Calculated properties

Within PBEsol, Cu substituting for Zn (site 3 of 3) in Zn5S2Se3 (Cm) (1 in 15) (remark: doubtful) is found to have a net spin moment of the cell of 0.194 μB and a largest spin moment on one atom of 0.049 μB.
orthorhombic I5 In4 Tl1 (Immm) was studied in r2SCAN, where its computed widest gap near the Fermi level equals 1.582 eV and its computed gap between filled and empty levels equals 1.582 eV.
Neutral V_C (site 1 of 4) in trigonal C2 Ge2 Si3 Sn1 (P3m1) (48-atom cell) was studied in GFN1-xTB (tight binding), where its density of states within about 0.4 eV of the Fermi level equals 0.145 states/eV per atom.
Within HISS, orthorhombic Mo1 O6 Te1 Zn1 (P21212) is found to have a computed widest gap near the Fermi level of 4.672 eV and a computed gap between filled and empty levels of 4.672 eV.
As_S in tetragonal F4 La2 S2 Sr1 (I4/mmm) (1 in 8) was studied in r2SCAN, where its net spin moment of the cell equals 1 μB and its largest spin moment on one atom equals 0.583 μB.
Pb_Ta (site 1 of 3) in tetragonal C2 Ta1 Ti1 (P4mm) (1 in 12) was studied in r2SCAN, where its substitution energy equals 8.77 eV.
Within PET-OMat-S (machine-learned potential), neutral V_Sr (16-fold site) in monoclinic Li4 N6 Si2 Sr3 (C2/m) (45-atom cell, from the pure elements) is found to have a formation energy of 3.43 eV.
Neutral In_Ir in hexagonal In3 Ir2 Mg3 Rh1 (P-62m) (27-atom cell) was studied in PBEsol+DMFT, where its largest lasting moment of a d shell in the paramagnet equals 0.055 μB and its largest instantaneous moment of a d shell equals 1.093 μB.
Within r2SCAN, monoclinic Ge1 Ni1 Os1 Si3 Y2 (Pm) is found to have a volume of 17.4 Å³/atom.
Sc substituting for Li (site 1 of 2) in hexagonal LiO (P63/mmc) (1 in 16) was studied in r2SCAN, where its net spin moment of the cell equals 2 μB and its largest spin moment on one atom equals 0.595 μB.
The (001) surface of Rh2Zn (I4/mmm) (5.5 Å film) was studied in v2-sregTM, where its work function equals 5.12 eV.
the (101) tetragonal Cu2 P1 Se4 surface (I-42m) (14.5 Å film) was studied in HISS, where its work function equals 6.15 eV.
La3P2 (R-3m) was studied in WC, where its density of states within about 0.2 eV of the Fermi level equals 0.964 states/eV per atom.
the (11-20) trigonal Al1 Ga3 P2 Sb2 surface (P3m1) (10.2 Å film) was studied in HSE06 (remark: doubtful: it includes the strain energy of another functional's geometry), where its surface energy equals 0.42 J/m2.
SrHfB2C2 (P-3m1) was studied in LDA, where its density of states within about 0.2 eV of the Fermi level equals 0.159 states/eV per atom.
Hf substituting for Ta in TaMnPt2 (I4/mmm) (1 in 9) was studied in HISS, where its density of states within about 0.4 eV of the Fermi level equals 0.337 states/eV per atom, its spin polarisation near the Fermi level equals -34.30 %, its net spin moment of the cell equals 31.9 μB and its largest spin moment on one atom equals 4.129 μB.
the (010) monoclinic As3 In4 P1 surface (Cm) (8.5 Å film) was studied in LDA, where its ionization potential equals 5.10 eV.
Within PBEsol, monoclinic Ba2 In2 O5 (C2/m) is found to have a bulk modulus of 78 GPa.
the (111) cubic Np1 O2 surface (Fm-3m) (12.3 Å film) was studied in HSEsol, where its magnetic moment equals 1.00 μB/atom.
Pb_As (site 1 of 3) in tetragonal As4 Ir1 Ni3 Y2 (P-4m2) (1 in 16) was studied in PBEsol, where its density of states within about 0.4 eV of the Fermi level equals 0.513 states/eV per atom.
orthorhombic C5 Ge1 Si6 (C222) was studied in r2SCAN, where its computed widest gap near the Fermi level equals 0.436 eV and its computed gap between filled and empty levels equals 0.436 eV.
Within HISS, Zr_Cr in cubic Laves phase TiCr2 (1 in 16) is found to have a density of states within about 0.4 eV of the Fermi level of 0.462 states/eV per atom.
Mg_Ti (12-fold site) in hexagonal Cu1 Ga2 Ti6 (P-62m) (1 in 18) was studied in BEEF-vdW, where its density of states within about 0.4 eV of the Fermi level equals 1.142 states/eV per atom.
The (010) surface of Ti3Sn (Cmcm) (15.6 Å film) was studied in MS1 (remark: doubtful: it includes the strain energy of another functional's geometry), where its surface energy equals 1.73 J/m2.